{"formula": "La3ScO6", "sg": "Amm2, orthorhombic", "xc": "HSE", "ΔHf [eV per atom]": -3.54}
{"formula": "CdSn2O2Br2", "sg": "C2/m", "xc": "HSE", "remark": "doubtful: it includes the strain energy of another functional's geometry", "ΔHf [eV per atom]": -1.12}
{"formula": "La2Ni3PdAu3", "sg": "Cm, monoclinic", "xc": "WC", "remark": "doubtful: it includes the strain energy of another functional's geometry", "ΔHf [eV per atom]": -0.49}
{"formula": "Au4Al", "sg": "P2_13, cubic", "xc": "MACE-MPA-0 (machine-learned potential)", "ΔHf [eV per atom]": -0.20}
{"formula": "Rb2TiBrCl5", "sg": "I4mm, tetragonal", "xc": "HSE", "ΔHf [eV per atom]": -1.90}
{"formula": "Zn6SiGe2O12", "sg": "P1, triclinic", "xc": "HSE", "remark": "doubtful: it includes the strain energy of another functional's geometry", "ΔHf [eV per atom]": -1.84}
{"formula": "Ba3Mg2", "sg": "P4/mmm", "xc": "r2SCAN+rVV10", "ΔHf [eV per atom]": -0.04}
{"formula": "Ge2BiSbTe6", "sg": "Cm", "xc": "GGA-PBEsol", "ΔHf [eV per atom]": -0.09}
{"formula": "Y5SnS4", "sg": "I4/m, tetragonal", "xc": "WC", "remark": "doubtful: it includes the strain energy of another functional's geometry", "ΔHf [eV per atom]": -1.85}
{"formula": "CaZn2GaSi", "sg": "I-4m2, tetragonal", "xc": "GGA-PBEsol", "ΔHf [eV per atom]": -0.30}
{"formula": "W2Pt4Ni3", "sg": "C2/m, monoclinic", "xc": "rMS-RPBEl", "remark": "doubtful: it includes the strain energy of another functional's geometry", "ΔHf [eV per atom]": -0.29}
{"formula": "CdHg3S2TeSe", "sg": "Amm2, orthorhombic", "xc": "PET-MAD-S 1.6 (machine-learned potential)", "ΔHf [eV per atom]": -0.33}
{"formula": "Mg5Zr4", "sg": "I4/mmm, tetragonal", "xc": "SevenNet-l3i5 (machine-learned potential)", "ΔHf [eV per atom]": 0.05}
{"formula": "Ni6Zn2N", "sg": "Fm-3m", "xc": "HSE", "remark": "doubtful: it includes the strain energy of another functional's geometry", "ΔHf [eV per atom]": -0.12}
{"formula": "Lu2SnTe", "sg": "I-42d, tetragonal", "xc": "HSE", "ΔHf [eV per atom]": -0.57}
{"formula": "Cr2As", "sg": "P4/nmm, tetragonal", "xc": "GGA-PBEsol", "remark": "doubtful", "ΔHf [eV per atom]": -0.07}